r2SCAN predicts that Sr3IO7 (#8) has an electron mass (along b) of 46 m_e.
r2SCAN gives GaSn (Cmcm) a states at Fermi level with spin-orbit coupling of 0.44 per eV per atom.
r2SCAN predicts that Cu2O5As (#58) has a log moment slope with log volume of 1.38 and a hydrostatic bulk modulus of 73.3 GPa.
r2SCAN predicts that Ga12FeY4 (#229) has a reflectance (450 nm) of 64 %, a reflectance (550 nm) of 62 %, a reflectance (633 nm) of 62 % and a reflectance (650 nm) of 62 %.
r2SCAN+rVV10 predicts that Pb2I3Br (P63mc) has an electron effective mass of 0.49 electron masses.
HSE06 gives Mg3GaAs3 (Pnma) a calculated least direct gap of 0.88 eV and a calculated band gap with spin-orbit coupling of 0.86 eV.
r2SCAN gives Al2BaSi2O8 (#15) an elastic constant (C44) of 37.4 GPa, an elastic constant (C55) of 44.9 GPa, an elastic constant (C66) of 25.8 GPa, an elastic constant (C15) of 18.2 GPa, an elastic constant (C25) of -15.5 GPa and an elastic constant (C35) of 2.6 GPa.
r2SCAN+rVV10 shifted to the HSE06 gap predicts that Na3Pr2SmSe6 (C2/m) has a refractive index at long wavelengths of 2.40, an electronic permittivity of 5.74, a refractive index at 589 nm of 2.58, a birefringence at long wavelengths of 0.137, a birefringence at 589 nm of 0.185 and an onset of direct absorption at 1 per μm of 3.26 eV.
r2SCAN gives Dy4B4O11F2 (C2/c) a mean Bader basin volume (Dy) of 12.8 Å³, a mean Bader basin volume (B) of 1.2 Å³, a mean Bader basin volume (O) of 11.6 Å³ and a mean Bader basin volume (F) of 11.8 Å³.
r2SCAN predicts that Ir3NdB2 (#191) has a colour CIELAB (L*) of 79, a colour CIELAB (a*) of -1, a colour CIELAB (b*) of 9 and a colour CIELAB (C*) of 9.
r2SCAN gives In2Zn2Ca3 (#65) a permittivity at 633 nm (ε1) of -12 and a permittivity at 633 nm (ε2) of 10.
r2SCAN gives Mn5FeGe3 (P63/mcm) a field gradient Vzz (Fe) of -3.60 ×10²¹ V/m², a field gradient's asymmetry (Fe) of 0.75, a field gradient Vzz (Ge) of 5.90 ×10²¹ V/m², a field gradient's asymmetry (Ge) of 0.66, a quadrupole coupling size (Ge) of 28.0 MHz and a highest NQR line (Ge) of 4.50 MHz.